Computed values

compound & system & theory & remark & result \\
\hline
SnS-type GeS monolayer, uncharged 180° domain wall & at +4% strain along the armchair axis with the other axis held, started between two rows, two walls per 10 cells & GGA-PBEsol & not checked against measurements; the wall may be at a saddle, and functionals differ widely & wall energy (negative if stripes are preferred) 90.88 meV/Å; wall width (from the steepest gradient between rows) 3.7 Å; peak polar displacement between the walls as a share of the uniform layer's 1.01 \\
uncharged 180° domain wall in an SnS-type monolayer of Ge2SSe (Ge and S above, Ge and Se below) & relaxation started from a wall between two rows, 6 cells per pair of walls & r2SCAN+rVV10 & not checked against measurements; the wall may be at a saddle, and functionals differ widely & wall energy (negative if stripes are preferred) 176.51 meV/Å; peak polar displacement between the walls as a share of the uniform layer's 1.02 \\
uncharged 180° domain wall in the SnS-prototype PbSnS$_2$ monolayer with tin and sulfur above and lead and sulfur below & started on a row with a lower metal, two walls per 10 cells & r2SCAN+rVV10 & not checked against measurements; the wall may be at a saddle, and functionals differ widely & wall energy (negative if stripes are preferred) 20.33 meV/Å; wall width (from the steepest gradient between rows) 7.0 Å; peak polar displacement between the walls as a share of the uniform layer's 1 \\